{"formula": "Sc2YN3", "sg": "No. 12", "case": "substitutional Cd on the Sc site (Cd_Sc) (site 1 of 3), 1 in 8", "xc": "PET-OMat-S (machine-learned potential)", "substitutional energy [eV]": 5.82}